Relaxed structures from a DFT study of interstitial C near the interface of nitrided SiO2 on 4H-SiC(11-20)

They can include metastable forms and reference structures, such as a clean host or a free molecule. Learned potentials proposed many of the starting structures, and made any amorphous part.

A periodic cell (C69H4N12O60Si107, charge +1, net moment 1 μB), relaxed in HSE06:
252
Lattice="10.6618 0 0 0 10.0772 0 0.2082 1.0451 27.3764" pbc="T T T"
Si 2.629 0.152 0.622
C 2.72 2.115 0.584
Si 0.947 2.869 0.67
Si 9.952 5.378 0.721
Si 6.193 7.806 0.735
C 6.3 9.679 0.72
Si 8.01 0.394 0.753
Si 6.264 2.841 0.811
Si 4.588 5.27 0.801
Si 0.938 7.827 0.802
N 7.849 2.141 0.93
N 0.872 4.631 0.871
N 6.21 4.592 0.914
N 4.624 7.022 0.922
N 10.012 7.125 0.921
N 1.003 9.589 0.87
C 8.931 4.656 2.142
C 3.618 9.644 2.139
Si 0.075 0.225 2.192
Si 5.374 0.251 2.22
C 0.038 2.115 2.151
Si 3.58 2.731 2.224
Si 8.909 2.765 2.198
C 3.579 4.628 2.234
Si 1.817 5.26 2.224
Si 7.161 5.272 2.217
C 1.877 7.139 2.24
C 7.206 7.159 2.163
Si 3.648 7.738 2.227
Si 8.98 7.788 2.202
C 8.962 9.69 2.17
C 5.343 2.133 2.263
Si 2.717 0.207 3.724
Si 8.067 0.239 3.748
C 2.689 2.105 3.74
Si 0.915 2.741 3.739
Si 9.821 5.273 3.743
Si 6.298 7.788 3.745
C 6.285 9.68 3.74
C 8.06 2.14 3.763
Si 6.269 2.757 3.778
C 0.932 4.633 3.761
C 6.282 4.65 3.771
Si 4.494 5.263 3.776
C 4.519 7.163 3.777
C 9.831 7.174 3.762
Si 0.957 7.783 3.77
C 0.937 9.675 3.752
Si 0.058 0.231 5.293
Si 5.392 0.23 5.281
C 0.046 2.124 5.284
C 5.378 2.125 5.297
Si 3.597 2.741 5.285
Si 8.936 2.753 5.3
C 3.602 4.631 5.298
C 8.937 4.642 5.282
Si 1.826 5.264 5.295
Si 7.164 5.275 5.3
C 1.843 7.161 5.297
C 7.176 7.168 5.282
Si 3.62 7.787 5.3
Si 8.949 7.792 5.296
C 3.613 9.676 5.271
C 8.944 9.68 5.285
C 2.713 2.125 6.825
C 8.044 2.13 6.832
Si 0.938 2.749 6.822
Si 6.268 2.754 6.829
C 0.94 4.638 6.828
C 6.272 4.643 6.831
Si 4.496 5.27 6.83
Si 9.83 5.274 6.822
C 4.505 7.165 6.833
C 9.837 7.167 6.825
Si 0.95 7.79 6.827
Si 6.28 7.792 6.817
C 0.946 9.678 6.83
C 6.276 9.68 6.816
Si 2.72 10.309 6.818
Si 8.052 10.313 6.822
C 7.173 7.169 8.346
Si 5.386 10.315 8.348
C 5.377 2.131 8.355
C 10.711 2.127 8.358
Si 3.603 2.753 8.364
Si 8.935 2.752 8.367
C 3.605 4.642 8.362
C 8.938 4.641 8.358
Si 1.83 5.273 8.359
Si 7.165 5.277 8.36
C 1.841 7.167 8.354
Si 3.615 7.793 8.365
Si 8.947 7.792 8.355
C 3.61 9.683 8.358
C 8.944 9.681 8.357
Si 10.719 10.312 8.37
C 2.709 2.131 9.909
C 8.04 2.131 9.905
Si 0.931 2.75 9.895
Si 6.265 2.759 9.885
C 0.938 4.639 9.892
C 6.272 4.648 9.894
Si 4.499 5.278 9.891
Si 9.825 5.271 9.893
C 4.513 7.174 9.9
C 9.842 7.166 9.884
Si 0.957 7.79 9.885
Si 6.288 7.797 9.878
C 0.948 9.68 9.918
C 6.279 9.685 9.876
Si 2.722 10.312 9.902
Si 8.055 10.315 9.892
C 5.379 2.146 11.414
C 10.702 2.126 11.429
Si 8.918 2.743 11.45
Si 3.591 2.763 11.445
C 8.923 4.638 11.437
C 3.619 4.655 11.427
Si 1.834 5.266 11.417
Si 7.151 5.284 11.427
C 1.854 7.172 11.406
C 7.182 7.18 11.405
Si 3.633 7.797 11.439
Si 8.967 7.797 11.413
C 3.612 9.694 11.447
C 8.942 9.689 11.431
Si 5.398 10.322 11.402
Si 10.718 10.307 11.463
Si 9.845 5.284 12.939
C 9.895 7.169 12.943
C 6.295 9.692 12.94
C 2.663 2.144 13.026
C 8.015 2.126 13.026
Si 0.888 2.722 12.988
Si 6.248 2.77 12.963
C 0.93 4.625 12.962
C 6.265 4.661 13.007
Si 4.481 5.289 12.981
C 4.558 7.171 13.005
Si 1.001 7.788 12.956
Si 6.323 7.797 12.956
Si 2.708 10.338 12.988
Si 8.07 10.298 12.991
C 0.953 9.677 13.066
N 5.22 2.144 14.242
N 2.02 7.106 14.224
N 10.569 2.011 14.298
N 3.491 4.626 14.298
N 7.329 7.142 14.254
N 9.01 9.579 14.328
Si 3.641 2.875 14.445
Si 1.884 5.372 14.386
Si 7.243 5.388 14.443
Si 8.94 7.817 14.409
Si 5.348 10.461 14.351
Si 8.989 2.768 14.511
C 8.996 4.67 14.529
Si 3.592 7.825 14.459
C 3.653 9.69 14.467
Si 10.588 10.342 14.528
H 3.142 10.048 15.369
O 6.351 10.133 15.571
O 0.92 5.162 15.71
O 9.639 7.112 15.73
H 8.42 2.278 15.785
O 6.468 4.969 15.803
Si 9.984 5.507 15.878
O 4.181 7.344 15.903
O 3.147 2.531 15.983
O 0.411 9.954 16.07
O 4.158 4.69 17.124
Si 6.425 10.036 17.144
Si 5.736 5.068 17.213
Si 3.356 3.319 17.391
O 9.567 5.069 17.395
Si 4.647 7.625 17.411
O 5.178 9.134 17.628
O 7.806 9.357 17.585
Si 0.527 10.055 17.679
O 6.459 1.424 17.773
O 5.813 6.573 17.788
O 0.331 1.505 18.149
O 1.938 3.572 18.105
O 6.417 4.021 18.233
O 2.003 9.601 18.179
O 4.249 2.498 18.477
O 3.416 7.444 18.456
O 10.126 9.184 18.58
Si 5.852 2.582 18.686
Si 0.965 2.683 19.029
Si 9.886 5.049 18.958
Si 8.559 9.323 18.996
O 0.448 6.112 19.276
Si 2.791 8.693 19.25
O 10.394 3.62 19.496
O 7.96 8.054 19.802
O 8.653 5.522 19.9
O 8.281 10.609 19.947
O 3.962 9.439 20.053
O 6.321 2.356 20.203
O 1.8 2.155 20.31
O 1.721 8.173 20.381
Si 0.63 7.047 20.549
Si 8.426 6.873 20.769
Si 7.212 1.235 20.945
O 9.917 7.381 21.284
Si 4.571 9.836 21.492
O 6.152 10.196 21.469
Si 2.319 1.816 21.787
O 3.74 1.075 21.905
C 1.395 5.88 22.01
O 7.474 6.634 22.028
O 8.062 1.991 22.103
O 2.548 5.864 22.168
O 1.166 0.921 22.493
O 4.317 8.605 22.509
O 2.543 3.161 22.676
O 9.682 4.127 22.671
O 7.003 4.244 22.939
Si 8.293 3.273 23.051
Si 6.838 5.821 23.296
Si 10.773 5.067 23.381
O 5.309 6.335 23.541
Si 4.936 7.911 23.833
O 10.205 6.384 24.04
O 6.389 8.551 24.057
Si 0.996 10.784 24.09
Si 2.311 3.314 24.275
O 1.167 4.459 24.393
O 10.102 10.727 24.431
O 1.856 9.518 24.546
O 8.581 2.795 24.567
O 7.711 5.997 24.654
O 1.652 1.976 24.855
O 7.535 10.546 25.018
O 3.603 3.708 25.12
O 3.989 8.231 25.109
O 8.867 8.287 25.052
Si 8.876 1.338 25.213
Si 9.076 6.7 25.173
Si 7.406 8.961 25.215
Si 2.831 9.155 25.793
O 9.526 6.138 26.605
O 6.892 8.408 26.628
O 3.371 10.478 26.617
Si 4.049 3.975 26.661
O 9.153 1.322 26.788
H 0.415 3.601 26.81
O 1.888 8.345 26.821
O 5.599 3.46 26.852
O 4.116 5.602 26.861
H 5.967 11.075 27.209

A periodic cell (C69H4N12O60Si107), relaxed in HSE06:
252
Lattice="10.6618 0 0 0 10.0772 0 0.2082 1.0451 27.3764" pbc="T T T"
Si 2.621 0.13 0.612
C 2.711 2.097 0.585
Si 8.003 0.377 0.748
Si 0.936 2.85 0.665
Si 9.936 5.358 0.718
Si 6.186 7.788 0.732
C 6.292 9.662 0.723
Si 6.253 2.825 0.808
Si 4.579 5.253 0.802
Si 0.932 7.807 0.8
N 7.837 2.123 0.939
N 0.858 4.612 0.878
N 6.2 4.574 0.924
N 4.618 7.003 0.933
N 10.007 7.105 0.93
N 0.995 9.569 0.875
C 3.609 9.628 2.142
Si 0.066 0.208 2.19
Si 5.365 0.235 2.218
C 0.029 2.098 2.156
Si 3.569 2.713 2.219
Si 8.899 2.748 2.199
C 3.57 4.61 2.239
C 8.922 4.639 2.153
Si 1.807 5.242 2.223
Si 7.153 5.256 2.219
C 1.869 7.122 2.246
C 7.198 7.143 2.168
Si 3.639 7.721 2.228
Si 8.973 7.771 2.201
C 8.953 9.673 2.173
C 5.333 2.117 2.267
Si 2.71 0.191 3.722
Si 8.059 0.222 3.747
C 2.681 2.09 3.742
Si 0.907 2.724 3.738
Si 9.812 5.257 3.744
Si 6.291 7.771 3.745
C 6.277 9.664 3.742
C 8.051 2.124 3.768
Si 6.26 2.74 3.778
C 0.924 4.617 3.765
C 6.274 4.634 3.776
Si 4.485 5.247 3.776
C 4.512 7.147 3.782
C 9.823 7.158 3.767
Si 0.95 7.766 3.771
C 0.93 9.659 3.756
Si 0.051 0.216 5.293
Si 5.385 0.215 5.281
C 5.37 2.11 5.3
C 10.701 2.108 5.288
Si 3.59 2.726 5.285
Si 8.929 2.737 5.301
C 3.595 4.616 5.301
C 8.93 4.627 5.287
Si 1.819 5.249 5.296
Si 7.156 5.26 5.301
C 1.836 7.145 5.3
C 7.169 7.153 5.286
Si 3.613 7.772 5.301
Si 8.942 7.777 5.297
C 3.606 9.661 5.273
C 8.937 9.665 5.287
C 2.706 2.111 6.827
C 8.037 2.115 6.836
Si 0.931 2.735 6.823
Si 6.261 2.739 6.83
C 0.934 4.623 6.831
C 6.266 4.628 6.834
Si 4.489 5.255 6.831
Si 9.823 5.259 6.824
C 4.499 7.151 6.835
C 9.831 7.152 6.828
Si 0.945 7.775 6.827
Si 6.274 7.778 6.818
C 0.94 9.664 6.833
C 6.27 9.666 6.818
Si 2.714 10.295 6.819
Si 8.046 10.299 6.823
C 7.168 7.155 8.348
C 5.371 2.118 8.358
C 10.705 2.113 8.36
Si 3.597 2.739 8.366
Si 8.929 2.739 8.369
C 3.6 4.628 8.364
C 8.932 4.628 8.361
Si 1.825 5.259 8.36
Si 7.159 5.263 8.362
C 1.836 7.153 8.355
Si 3.61 7.779 8.366
Si 8.942 7.778 8.356
C 3.604 9.669 8.36
C 8.938 9.668 8.359
Si 5.38 10.301 8.35
Si 10.714 10.298 8.371
C 2.705 2.118 9.911
C 8.035 2.119 9.907
Si 0.926 2.737 9.897
Si 6.26 2.746 9.887
C 0.933 4.626 9.893
C 6.268 4.635 9.896
Si 4.495 5.264 9.893
Si 9.82 5.258 9.896
C 4.508 7.161 9.9
C 9.838 7.153 9.885
Si 0.953 7.778 9.886
Si 6.283 7.784 9.879
C 0.943 9.667 9.918
C 6.274 9.672 9.877
Si 2.718 10.299 9.905
Si 8.05 10.302 9.894
C 5.375 2.133 11.416
C 10.698 2.114 11.43
Si 3.587 2.75 11.45
C 3.615 4.642 11.427
C 8.919 4.626 11.439
Si 1.83 5.254 11.419
Si 7.147 5.272 11.431
C 1.85 7.16 11.405
C 7.178 7.168 11.405
Si 3.63 7.784 11.441
Si 8.964 7.785 11.415
C 3.609 9.681 11.448
C 8.938 9.677 11.432
Si 5.394 10.31 11.406
Si 8.914 2.731 11.454
Si 10.715 10.294 11.466
Si 9.841 5.272 12.945
C 9.892 7.158 12.941
C 6.292 9.68 12.941
C 2.66 2.133 13.029
C 8.012 2.114 13.028
Si 0.885 2.711 12.991
Si 6.244 2.759 12.967
C 0.927 4.614 12.961
C 6.262 4.649 13.008
Si 4.478 5.277 12.984
C 4.556 7.159 13.002
Si 0.998 7.777 12.957
Si 6.321 7.786 12.958
Si 2.706 10.326 12.993
Si 8.068 10.287 12.995
C 0.951 9.666 13.064
N 5.217 2.131 14.242
N 2.019 7.095 14.219
N 10.565 2 14.295
N 3.487 4.615 14.294
N 7.329 7.13 14.251
N 9.01 9.567 14.325
Si 1.881 5.362 14.389
Si 7.241 5.377 14.45
Si 8.939 7.806 14.412
Si 5.351 10.448 14.361
Si 8.987 2.759 14.516
Si 3.638 2.864 14.455
C 8.995 4.661 14.532
Si 3.592 7.813 14.461
C 3.652 9.678 14.468
Si 10.589 10.33 14.533
H 3.142 10.03 15.374
O 6.363 10.123 15.57
O 0.918 5.151 15.705
O 9.643 7.103 15.724
H 8.417 2.265 15.786
O 6.461 4.96 15.801
Si 9.982 5.497 15.896
O 4.188 7.322 15.89
O 3.144 2.523 15.987
O 0.423 9.941 16.057
O 4.158 4.677 17.114
Si 5.733 5.06 17.219
Si 6.421 10.021 17.151
Si 3.353 3.311 17.404
O 9.563 5.061 17.397
Si 4.632 7.614 17.41
O 5.157 9.128 17.598
O 7.785 9.329 17.604
Si 0.537 10.05 17.678
O 6.45 1.417 17.759
O 5.808 6.568 17.779
O 0.349 1.51 18.108
O 1.939 3.57 18.109
O 6.416 4.008 18.226
O 2.013 9.592 18.16
O 3.395 7.425 18.428
O 4.252 2.49 18.479
O 10.116 9.2 18.55
Si 5.856 2.57 18.691
Si 0.952 2.679 19.027
Si 9.898 5.062 18.974
Si 8.564 9.306 19.012
O 0.449 6.104 19.281
Si 2.762 8.659 19.255
O 10.369 3.601 19.47
O 7.981 8.046 19.828
O 8.637 5.513 19.886
O 8.28 10.608 19.941
O 3.968 9.392 20.031
O 6.328 2.346 20.2
O 1.773 2.13 20.302
O 1.693 8.162 20.353
Si 0.725 6.922 20.656
Si 8.471 6.856 20.79
Si 7.212 1.22 20.952
O 9.947 7.327 21.294
O 6.143 10.179 21.446
Si 4.561 9.813 21.469
Si 2.307 1.799 21.779
O 3.731 1.059 21.857
O 7.489 6.612 22.034
O 8.046 1.965 22.121
C 1.401 5.875 22.075
O 2.561 5.915 22.427
O 1.168 0.888 22.491
O 4.311 8.611 22.515
O 2.538 3.131 22.671
O 9.659 4.102 22.679
O 6.987 4.216 22.945
Si 8.297 3.265 23.056
Si 10.828 5.063 23.311
Si 6.837 5.796 23.289
O 5.311 6.316 23.531
Si 4.921 7.88 23.817
O 10.191 6.315 24.081
O 6.371 8.532 24.066
Si 1.009 10.764 24.089
Si 2.286 3.312 24.261
O 1.086 4.362 24.434
O 10.114 10.722 24.447
O 8.543 2.765 24.582
O 1.835 9.477 24.557
O 7.675 5.972 24.674
O 1.714 1.925 24.852
O 7.543 10.504 25.04
O 3.586 3.702 25.117
O 3.986 8.203 25.113
O 8.86 8.239 25.072
Si 8.872 1.318 25.21
Si 9.065 6.642 25.168
Si 7.405 8.917 25.213
Si 2.824 9.119 25.784
Si 4.034 3.962 26.644
O 9.477 6.107 26.637
O 6.881 8.381 26.636
O 3.366 10.44 26.628
O 9.15 1.308 26.795
H 0.395 3.577 26.816
O 1.891 8.317 26.835
O 5.584 3.445 26.857
O 4.105 5.586 26.871
H 5.963 11.053 27.209

A periodic cell (C69H4N12O60Si107, charge -1, net moment 1 μB), relaxed in HSE06:
252
Lattice="10.6618 0 0 0 10.0772 0 0.2082 1.0451 27.3764" pbc="T T T"
C 2.703 2.166 0.549
Si 2.619 0.196 0.601
Si 0.927 2.901 0.64
Si 7.991 0.438 0.744
Si 9.916 5.401 0.74
Si 6.2 7.846 0.718
C 6.286 9.719 0.721
Si 6.225 2.883 0.779
Si 4.578 5.318 0.807
Si 0.93 7.859 0.787
N 7.813 2.183 0.941
N 6.193 4.631 0.929
N 0.844 4.663 0.88
N 4.633 7.066 0.935
N 10.005 7.152 0.934
N 0.993 9.623 0.874
C 0.019 2.147 2.146
C 3.602 9.685 2.145
Si 0.06 0.258 2.18
Si 5.357 0.288 2.211
Si 3.559 2.766 2.188
Si 8.887 2.797 2.194
C 3.565 4.665 2.242
C 8.916 4.686 2.181
Si 1.802 5.293 2.215
Si 7.149 5.304 2.22
C 1.869 7.173 2.24
C 7.199 7.192 2.169
Si 3.64 7.779 2.218
Si 8.972 7.82 2.199
C 8.946 9.723 2.173
C 5.323 2.168 2.253
Si 2.707 0.237 3.715
Si 8.056 0.264 3.743
C 2.677 2.136 3.728
Si 0.902 2.768 3.725
Si 6.29 7.815 3.738
C 6.274 9.708 3.739
C 8.045 2.165 3.768
Si 6.253 2.783 3.765
C 0.921 4.661 3.764
C 6.268 4.678 3.778
Si 4.479 5.291 3.772
Si 9.809 5.299 3.751
C 4.51 7.193 3.778
C 9.824 7.201 3.768
Si 0.95 7.811 3.763
C 0.927 9.704 3.752
Si 0.051 0.253 5.287
Si 5.384 0.253 5.277
C 5.368 2.147 5.295
C 10.699 2.146 5.284
Si 3.586 2.763 5.272
Si 8.926 2.774 5.298
C 3.594 4.653 5.301
C 8.928 4.663 5.295
Si 1.818 5.286 5.291
Si 7.154 5.296 5.299
C 1.836 7.183 5.296
C 7.169 7.191 5.283
Si 3.613 7.811 5.295
Si 8.943 7.814 5.294
C 3.604 9.7 5.271
C 8.936 9.702 5.287
C 2.708 2.142 6.822
C 8.038 2.146 6.837
Si 0.932 2.766 6.818
Si 6.261 2.77 6.825
C 0.935 4.654 6.83
C 6.267 4.659 6.835
Si 4.49 5.286 6.828
Si 9.824 5.289 6.826
C 4.501 7.182 6.83
C 9.833 7.183 6.827
Si 0.947 7.806 6.822
Si 6.276 7.808 6.814
C 0.941 9.695 6.83
C 6.271 9.697 6.817
Si 2.716 10.326 6.815
Si 8.048 10.329 6.822
C 7.171 7.18 8.345
Si 5.385 10.325 8.35
C 5.375 2.142 8.358
C 10.709 2.138 8.359
Si 3.6 2.763 8.362
Si 8.932 2.763 8.37
C 3.604 4.653 8.363
C 8.936 4.652 8.365
Si 1.828 5.283 8.358
Si 7.162 5.287 8.362
C 1.84 7.177 8.35
Si 3.615 7.804 8.361
Si 8.946 7.803 8.355
C 3.608 9.694 8.357
C 8.942 9.692 8.359
Si 10.718 10.322 8.368
C 2.711 2.135 9.908
C 8.042 2.137 9.91
Si 0.932 2.754 9.897
Si 6.266 2.764 9.889
C 0.939 4.643 9.892
C 6.275 4.653 9.898
Si 4.501 5.282 9.891
Si 9.825 5.276 9.901
C 4.515 7.178 9.893
C 9.844 7.171 9.883
Si 0.959 7.795 9.882
Si 6.29 7.802 9.879
C 0.95 9.685 9.914
C 6.281 9.69 9.878
Si 2.725 10.317 9.903
Si 8.057 10.32 9.896
C 5.385 2.145 11.419
C 10.707 2.125 11.431
Si 3.596 2.76 11.448
C 8.928 4.638 11.447
C 3.624 4.653 11.424
Si 1.838 5.263 11.419
Si 7.156 5.282 11.436
C 1.858 7.17 11.396
C 7.187 7.179 11.403
Si 3.639 7.795 11.434
Si 8.972 7.796 11.415
C 3.619 9.692 11.445
C 8.947 9.689 11.431
Si 5.404 10.321 11.412
Si 8.923 2.743 11.459
Si 10.725 10.305 11.464
C 9.901 7.164 12.938
Si 1.007 7.782 12.949
C 6.305 9.686 12.947
C 2.674 2.135 13.023
C 8.027 2.122 13.034
Si 0.897 2.711 12.997
Si 6.257 2.761 12.976
C 0.938 4.616 12.961
C 6.276 4.653 13.014
Si 4.49 5.281 12.982
Si 9.852 5.277 12.958
C 4.567 7.164 12.988
Si 6.333 7.79 12.96
Si 2.72 10.328 12.993
Si 8.081 10.293 12.999
C 0.963 9.67 13.053
N 5.234 2.124 14.249
N 2.029 7.095 14.201
N 10.582 1.988 14.302
N 3.5 4.611 14.286
N 7.341 7.128 14.251
N 9.022 9.569 14.324
Si 1.896 5.363 14.385
Si 3.602 7.806 14.448
Si 8.951 7.808 14.414
Si 5.371 10.438 14.382
Si 9.007 2.758 14.529
Si 3.651 2.86 14.453
Si 7.254 5.375 14.466
C 3.665 9.673 14.468
Si 10.612 10.312 14.537
C 9.015 4.664 14.555
H 3.152 10.018 15.374
O 6.371 10.075 15.592
O 0.942 5.159 15.701
O 9.66 7.11 15.72
H 8.429 2.256 15.793
O 6.473 4.946 15.81
O 4.2 7.26 15.847
Si 10.011 5.509 15.93
O 3.137 2.501 15.966
O 0.472 9.836 16.023
O 4.152 4.635 17.094
Si 5.725 5.019 17.226
Si 6.366 9.94 17.183
Si 3.327 3.282 17.395
O 9.647 5.124 17.447
Si 4.579 7.546 17.391
O 5.055 9.08 17.545
O 7.666 9.187 17.713
Si 0.533 9.955 17.662
O 6.41 1.347 17.765
O 5.78 6.53 17.78
O 0.367 1.442 17.959
O 1.9 3.533 18.065
O 6.398 3.946 18.214
O 1.947 9.442 18.247
O 3.314 7.285 18.348
O 4.221 2.451 18.46
O 10.058 9.161 18.499
Si 5.823 2.513 18.69
Si 0.914 2.588 18.946
Si 9.948 4.993 19.042
Si 8.546 9.24 19.069
Si 2.71 8.454 19.296
O 10.287 3.449 19.378
O 0.555 5.881 19.495
O 8.651 5.462 19.889
O 8.268 10.583 19.942
O 8.106 8.002 19.983
O 4 9.12 19.997
O 1.733 1.955 20.161
O 6.281 2.279 20.197
O 1.752 7.918 20.461
Si 7.16 1.144 20.948
Si 0.878 6.632 20.935
Si 8.556 6.746 20.889
O 10.037 7.082 21.444
Si 4.546 9.677 21.407
O 6.128 10.045 21.367
Si 2.331 1.739 21.646
O 3.723 0.939 21.653
O 7.502 6.514 22.088
O 7.902 1.889 22.169
C 1.391 5.585 22.329
O 1.192 0.904 22.443
O 2.696 3.107 22.365
O 9.392 4.124 22.549
O 4.284 8.575 22.55
O 6.797 4.155 23.005
Si 8.132 3.23 23.053
O 2.478 5.333 23.062
Si 10.655 4.887 23.277
Si 6.772 5.745 23.331
O 5.281 6.34 23.565
Si 2.38 3.633 23.903
Si 4.92 7.899 23.862
O 6.369 8.571 24.092
Si 1.239 10.971 24.068
O 0.775 3.87 24.246
O 10.121 6.07 24.225
O 2.237 2.031 24.57
O 8.475 2.796 24.58
O 1.887 9.58 24.569
O 10.369 11.014 24.576
O 7.573 5.913 24.742
O 3.534 4.027 25.028
O 8.877 8.139 25.032
O 7.755 10.471 24.951
Si 8.987 1.4 25.206
Si 8.992 6.538 25.214
O 4.011 8.244 25.167
Si 7.479 8.918 25.18
Si 2.84 9.179 25.787
Si 3.991 4.077 26.551
O 6.947 8.464 26.639
O 9.366 6.105 26.731
O 3.392 10.474 26.669
O 9.146 1.383 26.813
O 5.543 3.538 26.827
H 0.384 3.641 26.789
O 1.89 8.373 26.831
O 4.086 5.687 26.89
H 5.955 11.105 27.204
